DFT results

Formula & System & Functional & Wiberg bond order from Mo to the ligand's phenolic O & Wiberg bond order from Mo to the ligand's carbonyl O & Wiberg bond order from Mo to oxo & Wiberg bond order from Mo to hydroxide & Wiberg bond order from Mo to water \\
\hline
[MoO$_{2}$(C$_{6}$H$_{5}$O$_{3}$)(OH)(H$_{2}$O)] in water & distorted octahedral, singlet, ligand bound by 1 carbonyl O and 1 phenolic O; ligand, in any protonation state: maltolate & ωB97M-V/SMD//B3LYP-D4 with no outer waters & 0.56 & 0.28 & 1.71 & 0.78 & 0.15 \\